Compound, Symmetry, Method, Result
GaPNSb, #156, DFT (PBEsol), DOS near E_F (about ±0.2 eV) 0.270 states/eV per atom; average Fermi velocity 11.44 10⁵ m/s
ZrSnTe₄, #156, DFT (PBE), DOS near E_F (about ±0.2 eV) 0.406 states/eV per atom